Calculated properties

clean TiN (100) facet, reaction BuPO3H2 → O2P(OH)Bu* + H* (by O-H scission, with the H going to the surface's N; BuPO3H2 = butylphosphonic acid), 1.16 nm² slab cell, gas phase at 10 Pa
functional: transition-state theory on rev-vdW-DF2//r²SCAN+rVV10
remark: this method missed its lab check on sticking probabilities; no saddle was found; the adsorbed molecule has all but reacted; the product can fall back, so it assumes a further step that takes 1 s
log10(r_net / s⁻¹) per site at 150 °C, competing reactions neglected: 4.3
log10(r_net / s⁻¹) per site at 250 °C, competing reactions neglected: 4.3
log10(r_net / s⁻¹) per site at 350 °C, competing reactions neglected: 2.3
log10(r_net / s⁻¹) per site at 450 °C, competing reactions neglected: -0.1

amorphous SiO2 with 4.1 OH per 100 Å² of surface, reaction O-[C4H12NSi]* + Zr(NMe2)4 → O-Zr(NMe2)3* + [C4H12NSi]NMe2 (Zr(NMe2)4 = tetrakis(dimethylamido)zirconium) at a full inhibitor layer of bis(dimethylamino)dimethylsilane (bound by SiMe2(NMe2)2 + H* → SiC4H12N* + C2H7N; 2.1 per nm²), 1.45 nm² slab cell, gas phase at 10 Pa
functional: transition-state theory on HSE06-D3(BJ)//r²SCAN+rVV10
remark: not checked against measurements; an unconfirmed saddle; one patch of a glass that a learned potential made; the slab has a lower form; with estimated vibrations
log10(r_net / s⁻¹) per site at 150 °C, competing reactions neglected: -23.2
log10(r_net / s⁻¹) per site at 250 °C, competing reactions neglected: -19.7
log10(r_net / s⁻¹) per site at 350 °C, competing reactions neglected: -17.4

bare TiSi2(001) in the C54 phase, reaction pyridine → C5H4N* + H* (by C-H scission), 1.57 nm² slab cell, gas phase at 10 Pa
functional: transition-state theory on r²SCAN+rVV10
remark: this method missed its lab check on sticking probabilities; assumes that the H is carried off; other bonds change too; the slab has a lower form
log10(r_net / s⁻¹) per site at 150 °C, competing reactions neglected: 4.5
log10(r_net / s⁻¹) per site at 250 °C, competing reactions neglected: 4.4
log10(r_net / s⁻¹) per site at 350 °C, competing reactions neglected: 4.4
log10(r_net / s⁻¹) per site at 450 °C, competing reactions neglected: 4.3

bare Mo(110), reaction [C2H5O]* + Ru(EtCp)2 → EtCp* + [C2H5O]Ru(EtCp) (Ru(EtCp)2 = bis(ethylcyclopentadienyl)ruthenium) at a full inhibitor layer of ethanol (bound by EtOH → C2H5O* + ½ H2; 5.9 per nm²), 1.54 nm² cell, gas at 10 Pa
functional: transition-state theory on r²SCAN+rVV10
remark: not checked against measurements; a structure isn't fully relaxed; an inhibitor lifts off the surface, over an unknown barrier; from a constrained structure, not a true saddle; the final products' energy is unknown; with estimated vibrations
log10(r_net / s⁻¹) per site at 150 °C, competing reactions neglected: -56.9
log10(r_net / s⁻¹) per site at 250 °C, competing reactions neglected: -46.3
log10(r_net / s⁻¹) per site at 350 °C, competing reactions neglected: -39.1

pristine Cu(111), reaction [C4H9S]* + Zr(NMe2)4 → NMe2* + [C4H9S]Zr(NMe2)3 (Zr(NMe2)4 = tetrakis(dimethylamido)zirconium) at a full inhibitor layer of butanethiol (bound by BuSH → C4H9S* + ½ H2; 6.1 per nm²), less one molecule per cell,, 1.48 nm² slab cell, gas phase at 10 Pa
functional: transition-state theory on r²SCAN+rVV10
remark: not checked against measurements; a higher saddle may lie on the way; a surface atom is drawn up, over an unknown barrier; an inhibitor lifts off the surface, over an unknown barrier; from a constrained structure, not a true saddle; the separated products may be too high; the true top may be higher; with estimated vibrations
log10(r_net / s⁻¹) per site at 150 °C, competing reactions neglected: -32.8
log10(r_net / s⁻¹) per site at 250 °C, competing reactions neglected: -27.4
log10(r_net / s⁻¹) per site at 350 °C, competing reactions neglected: -23.7

amorphous Si3N4 with 4.3 NH2 and 4.3 NH per nm², reaction GeH4 → GeH3* + H* (with the H going to the surface's N, opening one of the surface's Si-N bonds), 1.16 nm² cell, gas at 10 Pa
functional: transition-state theory on optB88-vdW//r²SCAN+rVV10
remark: r2SCAN+rVV10 missed its lab check on sticking probabilities; its edge-sharing tetrahedra may be unusually reactive; one patch of a glass that a learned potential made; the product can fall back, so it assumes a further step that takes 1 s; the slab has a lower form
log10(r_net / s⁻¹) per site at 150 °C, competing reactions neglected: -11.7
log10(r_net / s⁻¹) per site at 250 °C, competing reactions neglected: -11.5
log10(r_net / s⁻¹) per site at 350 °C, competing reactions neglected: -11.4
log10(r_net / s⁻¹) per site at 450 °C, competing reactions neglected: -11.3

pristine W(110), reaction Zr(NMe2)4 → C8H23N4Zr* + H* (by C-H scission; Zr(NMe2)4 = tetrakis(dimethylamido)zirconium) at a full inhibitor layer of (dimethylamino)trimethylsilane (bound by SiMe3(NMe2) → SiC5H14N* + ½ H2; 2.0 per nm²), less one molecule per cell,, 1.48 nm² slab cell, gas phase at 10 Pa
functional: transition-state theory on r²SCAN+rVV10
remark: not checked against measurements; other bonds change too; with estimated vibrations
log10(r_net / s⁻¹) per site at 150 °C, competing reactions neglected: 4.2
log10(r_net / s⁻¹) per site at 250 °C, competing reactions neglected: 4.1
log10(r_net / s⁻¹) per site at 350 °C, competing reactions neglected: 4.1

native oxide of molybdenum, modeled as amorphous MoO3 with 4.1 OH per nm², reaction [C2H3O2]* + Hf(NMe2)4 → NMe2* + [C2H3O2]Hf(NMe2)3* (Hf(NMe2)4 = tetrakis(dimethylamido)hafnium) at a full inhibitor layer of acetic acid (bound by AcOH + OH* → C2H3O2* + H2O; 4.1 per nm²), 1.46 nm² slab cell, gas phase at 10 Pa
functional: transition-state theory on r²SCAN+rVV10
remark: not checked against measurements; a lower path may exist; a structure isn't fully relaxed; from a constrained structure, not a true saddle; includes a rearrangement of the surface; one patch of a glass that a learned potential made; the product can fall back, so it assumes a further step that takes 1 s; the reference layer relaxed to a lower form; with estimated vibrations
log10(r_net / s⁻¹) per site at 150 °C, competing reactions neglected: -4.1
log10(r_net / s⁻¹) per site at 250 °C, competing reactions neglected: -4.5
log10(r_net / s⁻¹) per site at 350 °C, competing reactions neglected: -6.4

amorphous Ta2O5 with 4.7 OH per 100 Å² of surface, reaction O-[C3H9Si]* + HfCl4 → O-HfCl3* + [C3H9Si]Cl at a full inhibitor layer of (dimethylamino)trimethylsilane (bound by SiMe3(NMe2) + H* → SiC3H9* + C2H7N; 3.9 per nm²), less one molecule per cell,, 1.27 nm² slab cell, gas phase at 10 Pa
functional: transition-state theory on HSE06-D3(BJ)//r²SCAN+rVV10
remark: not checked against measurements; one patch of a glass that a learned potential made; the slab has a lower form; with estimated vibrations
log10(r_net / s⁻¹) per site at 150 °C, competing reactions neglected: -14.2
log10(r_net / s⁻¹) per site at 250 °C, competing reactions neglected: -11.6
log10(r_net / s⁻¹) per site at 350 °C, competing reactions neglected: -9.8

amorphous HfO2 with 6.7 OH per 100 Å² of surface, reaction [C4H10O3P]H* + Hf(OtBu)4 → [C4H10O3P]Hf(OtBu)3* + tBuOH (Hf(OtBu)4 = tetrakis(tert-butoxo)hafnium) at a full inhibitor layer of butylphosphonic acid (bound by BuPO3H2 + OH* → PC4H10O3* + H2O; 3.3 per nm²), 1.19 nm² slab cell, gas phase at 10 Pa
functional: transition-state theory on r²SCAN+rVV10
remark: not checked against measurements; crowded by its periodic images; one patch of a glass that a learned potential made; with estimated vibrations
log10(r_net / s⁻¹) per site at 150 °C, competing reactions neglected: -11.5
log10(r_net / s⁻¹) per site at 250 °C, competing reactions neglected: -10.6
log10(r_net / s⁻¹) per site at 350 °C, competing reactions neglected: -10.0

amorphous Al2O3 with 7.2 OH per 100 Å² of surface, reaction O-H* + BuCN → O-(BuCN·H)* (BuCN = pentanenitrile), 1.11 nm² slab cell, gas phase at 10 Pa
functional: transition-state theory on optB88-vdW//r²SCAN+rVV10
remark: r2SCAN+rVV10 missed its lab check on sticking probabilities; a higher saddle may lie on the way; one patch of a glass that a learned potential made; the product can fall back, so it assumes a further step that takes 1 s; the slab has a lower form
log10(r_net / s⁻¹) per site at 150 °C, competing reactions neglected: -7.4
log10(r_net / s⁻¹) per site at 250 °C, competing reactions neglected: -8.2
log10(r_net / s⁻¹) per site at 350 °C, competing reactions neglected: -9.2
log10(r_net / s⁻¹) per site at 450 °C, competing reactions neglected: -9.9

pristine Ru(0001), reaction TiCl4 → TiCl4* (between the inhibitors) at a full inhibitor layer of bis(dimethylamino)dimethylsilane (bound by SiMe2(NMe2)2 → SiC6H17N2* + ½ H2; 1.9 per nm²), 1.57 nm² slab cell, gas phase at 10 Pa
functional: transition-state theory on rev-vdW-DF2//r²SCAN+rVV10
remark: not checked against measurements; from a constrained structure, not a true saddle; other bonds change too; the adsorbed precursor is ionized, so this holds only at about one per cell; the inhibitors move aside, over an unknown barrier; the top may be a constrained point on the way into the layer; with estimated vibrations
log10(r_net / s⁻¹) per site at 150 °C, competing reactions neglected: 4.0
log10(r_net / s⁻¹) per site at 250 °C, competing reactions neglected: 3.5
log10(r_net / s⁻¹) per site at 350 °C, competing reactions neglected: 2.0

Ge(100)-p(2×2) (bare surface, buckled dimers), reaction B2H6 → B2H5* + H*, 1.28 nm² slab cell, gas phase at 10 Pa
functional: transition-state theory on optB88-vdW//r²SCAN+rVV10
remark: r2SCAN+rVV10 missed its lab check on sticking probabilities; a lower path may exist; other bonds change too; the product can fall back, so it assumes a further step that takes 1 s
log10(r_net / s⁻¹) per site at 150 °C, competing reactions neglected: -1.8
log10(r_net / s⁻¹) per site at 250 °C, competing reactions neglected: -2.5
log10(r_net / s⁻¹) per site at 350 °C, competing reactions neglected: -3.9
log10(r_net / s⁻¹) per site at 450 °C, competing reactions neglected: -4.9

Cu2O(100) with 5.6 bridging OH per nm² (a model of copper's native oxide), reaction O-[C3H9Si]* + Ru(EtCp)2 → O-Ru(EtCp)* + [C3H9Si]EtCp (Ru(EtCp)2 = bis(ethylcyclopentadienyl)ruthenium) at a full inhibitor layer of (dimethylamino)trimethylsilane (bound by SiMe3(NMe2) + H* → SiC3H9* + C2H7N; 2.8 per nm²), less one molecule per cell,, 1.43 nm² cell, gas at 10 Pa
functional: transition-state theory on optB88-vdW//r²SCAN+rVV10
remark: not checked against measurements; from a constrained structure, not a true saddle; the final products' energy is unknown; with estimated vibrations
log10(r_net / s⁻¹) per site at 150 °C, competing reactions neglected: -50.8
log10(r_net / s⁻¹) per site at 250 °C, competing reactions neglected: -41.3
log10(r_net / s⁻¹) per site at 350 °C, competing reactions neglected: -34.9

AlN(0001) with 0.75 ML NH2 + 0.25 ML NH3 on the surface Al atoms, reaction N-H* + HfCp2Cl2 → N-Hf(C5H5)2Cl* + HCl (HfCp2Cl2 = dichlorobis(cyclopentadienyl)hafnium), 1.00 nm² slab cell, gas phase at 10 Pa
functional: transition-state theory on ωB97M-V//r²SCAN+rVV10
remark: r2SCAN+rVV10 missed its lab check on sticking probabilities; a higher saddle may lie on the way; an upper limit; crowded by its periodic images; the polar slab has an unscreened field
log10(r_net / s⁻¹) per site at 150 °C, competing reactions neglected: -14.9
log10(r_net / s⁻¹) per site at 250 °C, competing reactions neglected: -12.3
log10(r_net / s⁻¹) per site at 350 °C, competing reactions neglected: -10.5
log10(r_net / s⁻¹) per site at 450 °C, competing reactions neglected: -9.2

disordered RuO2 layer on Ru(0001), with 3.8 OH per nm² (a model of ruthenium's native oxide), reaction HfCl4 → HfCl3* + Cl*, 1.57 nm² slab cell, gas phase at 10 Pa
functional: transition-state theory on rev-vdW-DF2//r²SCAN+rVV10
remark: this method missed its lab check on sticking probabilities; a structure isn't fully relaxed; from a constrained structure, not a true saddle; includes a change of the surface's moments; its electronic state is in doubt; one patch of a glass that a learned potential made; the product can fall back, so it assumes a further step that takes 1 s; with estimated vibrations
log10(r_net / s⁻¹) per site at 150 °C, competing reactions neglected: 4.0
log10(r_net / s⁻¹) per site at 250 °C, competing reactions neglected: 3.3
log10(r_net / s⁻¹) per site at 350 °C, competing reactions neglected: 1.6
log10(r_net / s⁻¹) per site at 450 °C, competing reactions neglected: -0.6

wurtzite CoO(0001) with 5.7 bridging OH per nm² (a model of native cobalt oxide), reaction [C6H5N]H* + Ru(EtCp)2 → [C6H5N]Ru(EtCp)* + EtCpH (Ru(EtCp)2 = bis(ethylcyclopentadienyl)ruthenium) at a full inhibitor layer of aniline (bound by aniline + OH* → C6H6N* + H2O; 3.6 per nm²), 1.40 nm² slab cell, gas phase at 10 Pa
functional: transition-state theory on rev-vdW-DF2//r²SCAN+rVV10
remark: not checked against measurements; from a constrained structure, not a true saddle; the final products' energy is unknown; this method nearly closes the oxide's gap; with estimated vibrations
log10(r_net / s⁻¹) per site at 150 °C, competing reactions neglected: -57.9
log10(r_net / s⁻¹) per site at 250 °C, competing reactions neglected: -47.0
log10(r_net / s⁻¹) per site at 350 °C, competing reactions neglected: -39.6

monoclinic ZrO2(-111), hydroxylated (4.5 bridging OH per nm²), reaction Hf(NO3)4 → Hf(NO3)3* + NO3*, 1.33 nm² slab cell, gas phase at 10 Pa
functional: transition-state theory on ωB97M-V//r²SCAN+rVV10
remark: r2SCAN+rVV10 missed its lab check on sticking probabilities; a higher saddle may lie on the way; includes a rearrangement of the surface; the adsorbed molecule has a nearly broken bond; the product can fall back, so it assumes a further step that takes 1 s
log10(r_net / s⁻¹) per site at 150 °C, competing reactions neglected: -2.4
log10(r_net / s⁻¹) per site at 250 °C, competing reactions neglected: -1.8
log10(r_net / s⁻¹) per site at 350 °C, competing reactions neglected: -1.5
log10(r_net / s⁻¹) per site at 450 °C, competing reactions neglected: -1.2

amorphous Si2N2O with 1.7 NH2, 3.4 OH and 3.4 NH per nm², reaction Ge2H6 → Ge2H5* + H* (with the H going to the surface's N or O, opening one of the surface's Si-N bonds), 1.18 nm² cell, gas at 10 Pa
functional: transition-state theory on ωB97M-V//r²SCAN+rVV10
remark: r2SCAN+rVV10 missed its lab check on sticking probabilities; an unconfirmed saddle; its edge-sharing tetrahedra may be unusually reactive; one patch of a glass that a learned potential made; the product can fall back, so it assumes a further step that takes 1 s; the saddle may be that of another motion; the slab has a lower form; with estimated vibrations
log10(r_net / s⁻¹) per site at 150 °C, competing reactions neglected: -15.4
log10(r_net / s⁻¹) per site at 250 °C, competing reactions neglected: -14.3
log10(r_net / s⁻¹) per site at 350 °C, competing reactions neglected: -14.1
log10(r_net / s⁻¹) per site at 450 °C, competing reactions neglected: -13.9

amorphous TiO2 with 4.1 OH per 100 Å² of surface, reaction O-H* + Ti(NMe2)4 → O-Ti(NMe2)3* + HNMe2 (Ti(NMe2)4 = tetrakis(dimethylamido)titanium) at a full inhibitor layer of (dimethylamino)trimethylsilane (bound by SiMe3(NMe2) + H* → SiC3H9* + C2H7N; 3.4 per nm²), less one molecule per cell,, 1.46 nm² slab cell, gas phase at 10 Pa
functional: transition-state theory on r²SCAN+rVV10
remark: not checked against measurements; one patch of a glass that a learned potential made; with estimated vibrations
log10(r_net / s⁻¹) per site at 150 °C, competing reactions neglected: 4.2
log10(r_net / s⁻¹) per site at 250 °C, competing reactions neglected: 3.9
log10(r_net / s⁻¹) per site at 350 °C, competing reactions neglected: 2.8